Crystal  Symmetry  Case  Functional  Remark  Result
intermetallic Nb4VRu  P4/mmm, #123  -  GGA-PBEsol  without LO-TO splitting  top zone-centre optical mode 273 cm-1
Ca2MgO3  P-3m1  (11-20) surface, 6.5 Å film  MACE-MPA-0 (machine-learned potential)  -  surface formation energy 1.4 J/m2
intermetallic YNiIn  P31m, #157  -  r2SCAN meta-GGA  -  lattice constant a 7.437 Å; unit-cell edge length c 3.758 Å
TaMo3Se8 (tantalum molybdenum selenide)  Pm, #6  As substituting for Se (As_Se) (site 7 of 8), dopant: As, 6.25%  r2SCAN+D3(BJ)  doubtful: the average over energy may be far from the value at the Fermi level itself, and can even change the other way  density of states N(E) averaged over approximately E_F ± 0.4 eV 0.340 states/eV per atom